Task: estimate the HSE06 on r2SCAN geometries (VASP) result for interstitial sodium at a (110) antiphase domain boundary in cubic gallium antimonide GaSb (F4̄3m) (+1 charge state, referenced to its preferred site in the bulk) (remark: not checked against measurements).
Answer: segregation energy at a site with 3 gallium and 1 antimony neighbours, 1.1 Å from the fault centre 0.049 eV and segregation energy at a site with 4 gallium and 6 antimony neighbours, 3.2 Å from the fault centre -0.053 eV

Q: What does PBEsol on rescaled r2SCAN geometries (VASP) give for In substituting for Au at the (111) coherent twin boundary in cubic Au (Fm3̄m) (relative to the bulk site) (remark: not checked against measurements)?
A: The segregation energy in a hexagonally stacked layer 0.0 Å from the fault centre is -0.049 eV and the site energy ΔE in a cubic (ABC) stacking environment, 2.4 Å from the central plane of the planar defect is -0.037 eV.